We ran r²SCAN+rVV10 on Bi2 Ca2 Sr1 (P-3m1) and found that its rms vibrational amplitude of strontium along a single axis at T = 298 K is 0.123 Å, its rms vibrational amplitude of calcium along a single axis at T = 298 K is 0.122 Å and its rms vibrational amplitude of bismuth along a single axis at T = 298 K is 0.114 Å.
We ran DFT (r2SCAN) on Co8 Mn3 Si5 (Pm-3m) and found that its rms vibrational amplitude of manganese along a single axis at T = 298 K is 0.057 Å, its rms vibrational amplitude of cobalt along a single axis at T = 298 K is 0.058 Å and its rms vibrational amplitude of silicon along a single axis at T = 298 K is 0.062 Å.
We ran DFT (r2SCAN) on YbTaO4 (P2/c) and found that its rms vibrational amplitude of ytterbium along a single axis at T = 298 K is 0.062 Å, its rms vibrational amplitude of tantalum along a single axis at T = 298 K is 0.056 Å and its rms vibrational amplitude of oxygen along a single axis at T = 298 K is 0.076 Å.
When Au3 Cs1 Rb2 Sb2 (R-3m) is calculated with r²SCAN+rVV10, the rms vibrational amplitude of cesium along a single axis at T = 298 K is 0.179 Å, the rms vibrational amplitude of rubidium along a single axis at T = 298 K is 0.158 Å, the rms vibrational amplitude of gold along a single axis at T = 298 K is 0.184 Å and the rms vibrational amplitude of antimony along a single axis at T = 298 K is 0.147 Å.
When Ca2Pd2Ag (Immm) is calculated with DFT (r2SCAN), the rms vibrational amplitude of calcium along a single axis at T = 298 K is 0.110 Å, the rms vibrational amplitude of palladium along a single axis at T = 298 K is 0.108 Å and the rms vibrational amplitude of silver along a single axis at T = 298 K is 0.123 Å.
We ran r²SCAN+rVV10 on Ba5 Se1 Te4 (Immm) and found that its rms vibrational amplitude of barium along a single axis at T = 298 K is 0.112 Å, its rms vibrational amplitude of tellurium along a single axis at T = 298 K is 0.111 Å and its rms vibrational amplitude of selenium along a single axis at T = 298 K is 0.118 Å.
We ran r²SCAN+rVV10 on B3 H8 Na1 (Pmn21) and found that its rms vibrational amplitude of sodium along a single axis at T = 298 K is 0.199 Å, its rms vibrational amplitude of boron along a single axis at T = 298 K is 0.151 Å and its rms vibrational amplitude of hydrogen along a single axis at T = 298 K is 0.218 Å.
We ran r²SCAN+rVV10 on CmHBr2 (P63/mmc) and found that its root-mean-square displacement of Cm along one axis at 298 K is 0.089 Å, its rms vibrational amplitude of hydrogen along a single axis at T = 298 K is 0.149 Å and its rms vibrational amplitude of bromine along a single axis at T = 298 K is 0.106 Å.
When Cu3 Fe1 S4 (P-43m) is calculated with DFT (r2SCAN), the rms vibrational amplitude of copper along a single axis at T = 298 K is 0.118 Å, the rms vibrational amplitude of iron along a single axis at T = 298 K is 0.090 Å and the rms vibrational amplitude of sulfur along a single axis at T = 298 K is 0.104 Å.
We ran r²SCAN+rVV10 on dehydroxylated pyrophyllite (Al2Si4O11) and found that its rms vibrational amplitude of aluminum along a single axis at T = 298 K is 0.074 Å, its rms vibrational amplitude of silicon along a single axis at T = 298 K is 0.071 Å and its rms vibrational amplitude of oxygen along a single axis at T = 298 K is 0.098 Å.
We ran DFT (r2SCAN) on BiIn2SbO8 (Cmmm) and found that its rms vibrational amplitude of bismuth along a single axis at T = 298 K is 0.061 Å, its rms vibrational amplitude of indium along a single axis at T = 298 K is 0.065 Å, its rms vibrational amplitude of antimony along a single axis at T = 298 K is 0.057 Å and its rms vibrational amplitude of oxygen along a single axis at T = 298 K is 0.085 Å.
When Tb3ReO7 (Amm2) is calculated with DFT (r2SCAN), the rms vibrational amplitude of terbium along a single axis at T = 298 K is 0.069 Å, the rms vibrational amplitude of rhenium along a single axis at T = 298 K is 0.057 Å and the rms vibrational amplitude of oxygen along a single axis at T = 298 K is 0.090 Å.